MnNbO4 in P2/c, no. 13
functional: r2SCAN+U
formation energy from the elements: -2.59 eV per atom

SrCu2GaAl in Imm2, no. 44
functional: DFT-r2SCAN
formation energy from the elements: -0.24 eV per atom

CaPd4Zn2Al in R-3m, no. 166
functional: DFT-r2SCAN
formation energy from the elements: -0.67 eV per atom

ScNiRhSi2 in I-4m2, no. 119
functional: DFT-r2SCAN
formation energy from the elements: -0.92 eV per atom

FrYCuS3 in Cmcm, no. 63
functional: r2SCAN+rVV10
formation energy from the elements: -1.49 eV per atom

Ce2H2IBr3 in P3m1
functional: r2SCAN+rVV10
formation energy from the elements: -1.66 eV per atom

C4H12AuN in P4/nmm
functional: r2SCAN+rVV10
formation energy from the elements: -0.04 eV per atom

Sn2AsS in R-3m, no. 166
functional: DFT-r2SCAN
formation energy from the elements: -0.18 eV per atom

CsSr(N3)3 in C2/c, no. 15
functional: DFT-r2SCAN
formation energy from the elements: -0.22 eV per atom

SrY5Se6 in C2/m
functional: r2SCAN+rVV10
formation energy from the elements: -2.08 eV per atom

SrPd5Te2 in Immm, no. 71
functional: DFT-r2SCAN
formation energy from the elements: -0.54 eV per atom

Pd8In2Sb in C2/m, no. 12
functional: DFT-r2SCAN
formation energy from the elements: -0.45 eV per atom

DyPaS4 in P2/m
functional: r2SCAN+rVV10
formation energy from the elements: -2.00 eV per atom

Sr2AuZn2 in C2/m, no. 12
functional: DFT-r2SCAN
formation energy from the elements: -0.45 eV per atom

EuFeOSe in P4/nmm, no. 129
functional: DFT-r2SCAN
formation energy from the elements: -1.83 eV per atom

C14H11N3O2 in P-1
functional: r2SCAN+rVV10
formation energy from the elements: -0.02 eV per atom

Ba2NpSnS6 in P21/c
functional: r2SCAN+rVV10
formation energy from the elements: -1.73 eV per atom

K4NaNi3F12 in Im-3m
functional: r2SCAN+U
formation energy from the elements: -2.65 eV per atom

Cs2LiAsS4 in Fddd
functional: r2SCAN+rVV10
formation energy from the elements: -1.05 eV per atom

LaMnAs2 in P4/nmm
functional: DFT-r2SCAN
formation energy from the elements: -1.05 eV per atom

ordered RhSn0.75Si0.25 in Pm, no. 6
functional: DFT-r2SCAN
formation energy from the elements: -0.52 eV per atom

Y2Pd3Al5 in Cmc21, no. 36
functional: DFT-r2SCAN
formation energy from the elements: -0.82 eV per atom

Sr2TiMoO6 in C2/m, no. 12
functional: r2SCAN+U
formation energy from the elements: -3.04 eV per atom

Cu2GaAsSe4 in I-42m, no. 121
functional: DFT-r2SCAN
formation energy from the elements: -0.26 eV per atom